First-principles data

r2SCAN meta-GGA run on Nb21S8 in #87, T/K = 300 finished: cubic forces at classical thermal displacements percent of harmonic = 15, four phonon percent of heat carrying phonons scattering = 5, tunnelling percent of conductivity = 3
r2SCAN+rVV10 and r2SCAN run on TlAgTeO3 in #45 finished: strongest Raman line = 727 cm-1, strongest Raman line percent of area = 35, strongest Raman line efficiency = 1200 ×10⁻⁹ per cm per sr, total Raman efficiency = 3400 ×10⁻⁹ per cm per sr, mean electronic permittivity = 5.41
HSE06 + spin-orbit coupling run on lanthanum oxytelluride in #139, electrons in the conduction band finished: Seebeck coefficient at 900 K (doping 1e+18 per cm³) = -814 μV/K, Seebeck coefficient at 900 K (doping 1e+19 per cm³) = -615 μV/K, Seebeck coefficient at 900 K (doping 1e+20 per cm³) = -416 μV/K, Seebeck coefficient at 900 K (doping 1e+21 per cm³) = -215 μV/K
r2SCAN + spin-orbit coupling run on SrSi2 in P4332, electrons (remark: The undoped crystal's own electrons and holes change the coefficient by 10 μV/K or more up to 10²⁰ per cm³ at 300 K, up to 10²¹ at 600 K and up to 10²¹ at 900 K, and the second set's often at heavier doping and lower temperature too. Those values, of which some even have their sign reversed, hang on the overlap, and on giving electrons and holes the same relaxation time. r2SCAN can close a real gap. HSE06 gives these bands a gap of 0.05 eV) finished: Seebeck coefficient at 900 K (doping 1e+18 per cm³) = 62 μV/K, Seebeck coefficient at 900 K (doping 1e+19 per cm³) = 61 μV/K, Seebeck coefficient at 900 K (doping 1e+20 per cm³) = 49 μV/K, Seebeck coefficient at 900 K (doping 1e+21 per cm³) = -54 μV/K